Calculated properties

r2SCAN run on KInMo2O8 in R-3, rhombohedral finished: density = 4.13 g cm⁻³, energy above the convex hull of competing phases = 28 meV/atom, atomization energy per atom = 5.21 eV/atom